Calculated properties

Compound  Space group  System  Theory  Result
tetragonal MoCo4Al5  No. 123  ε_biax = -1.2% in the (001) plane  WC  electronic DOS in a window of about ±0.2 eV centered on the Fermi energy 0.597 states/eV per atom
orthorhombic V2Al  No. 69  -  DFT-r2SCAN  electronic DOS in a window of about ±0.2 eV centered on the Fermi energy 0.788 states/eV per atom; avg. Fermi velocity v_F 3.254 10⁵ m/s; G_VRH 78.08 GPa; VRH Young's modulus 202.6 GPa; energy relative to the I4/mmm phase 41.90 meV atom⁻¹; Hill-averaged Poisson ratio 0.297
TiNb2Mo4  R3m  -  DFT-HSE06  electronic DOS in a window of about ±0.2 eV centered on the Fermi energy 0.867 states/eV per atom
Co2PtAl4  Imm2  -  r2SCAN+rVV10  electronic DOS in a window of about ±0.2 eV centered on the Fermi energy 0.437 states/eV per atom
PdTe2  P-3m1  -  r2SCAN+SOC  electronic DOS in a window of about ±0.2 eV centered on the Fermi energy 0.475 states/eV per atom; avg. Fermi velocity v_F 5.921 10⁵ m/s
monoclinic In6Te2S  No. 12  -  vdW-DF-C09  electronic DOS in a window of about ±0.2 eV centered on the Fermi energy 0.281 states/eV per atom
Ir2PtGa3  P4/mmm  -  DFT-PBEsol  electronic DOS in a window of about ±0.2 eV centered on the Fermi energy 0.507 states/eV per atom
orthorhombic NbV2Si  No. 40  -  HISS+SOC  electronic DOS in a window of about ±0.2 eV centered on the Fermi energy 0.601 states/eV per atom
rhombohedral AgInSe2 (silver indium selenide)  No. 166  under +1.2% shear between [0001] and [11-20]  DFT-PBEsol  electronic DOS in a window of about ±0.2 eV centered on the Fermi energy 0.367 states/eV per atom; avg. Fermi velocity v_F 4.651 10⁵ m/s; strain-induced change in total energy 0.128 meV atom⁻¹; τ 0.189 GPa
ZrTaNb  P3m1  -3.6% biaxial strain in the (0001) plane  TPSS  electronic DOS in a window of about ±0.2 eV centered on the Fermi energy 1.289 states/eV per atom; avg. Fermi velocity v_F 3.131 10⁵ m/s; strain-induced change in total energy 37.36 meV atom⁻¹; average in-plane normal stress (+ tensile, − compressive) -8.309 GPa
hexagonal Mo2Ga2C  No. 194  -  AM05  electronic DOS in a window of about ±0.2 eV centered on the Fermi energy 0.413 states/eV per atom
cubic MoPt3  No. 221  biaxially strained by +1.5% in the (001) plane, cell otherwise fixed  DFT-PBEsol  electronic DOS in a window of about ±0.2 eV centered on the Fermi energy 1.058 states/eV per atom; spin polarization P close to the Fermi level 25.71 %; largest local magnetic moment (spin contribution) 1.341 μB; strain-induced change in total energy 11.83 meV atom⁻¹; average in-plane normal stress (+ tensile, − compressive) 8.478 GPa
cubic TiTaMoCo  No. 216  -  DFT-PBEsol  electronic DOS in a window of about ±0.2 eV centered on the Fermi energy 0.577 states/eV per atom; avg. Fermi velocity v_F 3.280 10⁵ m/s; G_VRH 100.3 GPa; VRH Young's modulus 261.0 GPa; elastic stiffness c11 391.6 GPa; elastic stiffness c12 130.8 GPa
rhombohedral CuNbSe3  No. 148  -  MS2  electronic DOS in a window of about ±0.2 eV centered on the Fermi energy 0.340 states/eV per atom
orthorhombic FeSbP  No. 31  fixed RuSbP cell  DFT-r2SCAN  electronic DOS in a window of about ±0.2 eV centered on the Fermi energy 0.235 states/eV per atom; G_VRH 82.13 GPa; VRH Young's modulus 183.9 GPa; Hill-averaged Poisson ratio 0.120; longitudinal wave velocity of the polycrystalline aggregate 5.431 km/s; isotropic aggregate V_S 3.570 km/s
CeSn  Pm-3m  -  HSE03  electronic DOS in a window of about ±0.2 eV centered on the Fermi energy 1.257 states/eV per atom; spin polarization P close to the Fermi level 26.90 %; largest local magnetic moment (spin contribution) 1.084 μB
monoclinic NbPdNi2Si4  No. 6  -  DFT (LDA)  electronic DOS in a window of about ±0.2 eV centered on the Fermi energy 0.358 states/eV per atom
Hf8In  I4/mmm  on the lattice of Ti8In  DFT-r2SCAN  electronic DOS in a window of about ±0.2 eV centered on the Fermi energy 0.751 states/eV per atom
tetragonal Ca2CrO4  No. 139  under +1.5% shear between [110] and [001]  DFT-r2SCAN  electronic DOS in a window of about ±0.2 eV centered on the Fermi energy 0.354 states/eV per atom; spin polarization P close to the Fermi level 100 %; largest local magnetic moment (spin contribution) 1.942 μB; strain-induced change in total energy 0.746 meV atom⁻¹; τ 1.360 GPa
hexagonal Zr2SiC  No. 194  -  LAK  electronic DOS in a window of about ±0.2 eV centered on the Fermi energy 0.355 states/eV per atom
cubic Sr6In2O  No. 225  [111] axis strained uniaxially by -1%  DFT-PBEsol  electronic DOS in a window of about ±0.2 eV centered on the Fermi energy 1.209 states/eV per atom; strain-induced change in total energy 0.506 meV atom⁻¹; σ (uniaxial, tension positive) -0.519 GPa
tetragonal MgCd8  No. 139  -  DFT-HSE06  electronic DOS in a window of about ±0.2 eV centered on the Fermi energy 0.330 states/eV per atom
tetragonal W6PtRh  No. 123  at a pressure of 4.5 GPa  r2SCAN+rVV10  electronic DOS in a window of about ±0.2 eV centered on the Fermi energy 0.831 states/eV per atom
tetragonal Sr2Pd3Sb4  No. 115  -  DFT-PBEsol  electronic DOS in a window of about ±0.2 eV centered on the Fermi energy 0.396 states/eV per atom